Simulation summary

Within rev-vdW-DF2, a (010)-oriented PdLa$_{2}$Ge$_{2}$ surface (C2/m) (4.4 Å thick film) is found to have an electron work function of 2.76 eV. Within HSE, the (100) surface of SrPtAl2Si (I4mm) (6.3 Å film) is found to have an electron work function of 3.92 eV.